Crystal	Space group	System	Theory	Result
Mg₃PdCu₈ intermetallic	No. 115	-	DFT-PBEsol	near-Fermi-level density of states (DOS, window half-width ≈ 0.4 eV) 0.354 states/eV per atom
Cs₄PbSnSe₆ (cesium lead tin selenide)	No. 8	biaxial ε∥ = +1%, (001) plane	PET-OMat-S (machine-learned potential)	volume 44 Å3/atom
Hg₃BeS₃Te	No. 25	-	MACE-MPA-0 (machine-learned potential)	formation energy 0.0 eV per atom
Hf2TiNbN4	Pmn21	+2% biaxial strain in the (001) plane, other dimensions held	DFT-PBE	near-Fermi-level density of states (DOS, window half-width ≈ 0.4 eV) 0.384 states/eV per atom; E(ε) − E(0) 17.22 meV atom⁻¹; average in-plane stress (tensile positive) 12.26 GPa
La2Cl3I3	Amm2	+1.5% uniaxial strain along [100]	r2SCAN+D4	average ε∞ 4.641
Cd₂SSe	No. 156	-	PW91	calculated VBM–CBM gap 0.7 eV
Zn₃Cd₅S₄Se₄	No. 8	-	DFT-r2SCAN	formation energy -0.8 eV per atom
ZrSn₃O₈ (zirconium tin oxide)	No. 115	at the lattice parameters of ZrTi₃O₈	DFT-PBE	average nearest-neighbor distance 1.977 Å; average distance from the Sn site to its 6 nearest neighbors 1.999 Å